With HSE06+D3(BJ), we obtain for InGaO3 (space group R-3) a computed smallest direct gap of 3.606 eV. In the lab, InGaO3 (β-Ga2O3 type, C2/m) shows a band gap of 3.3 eV (approximate).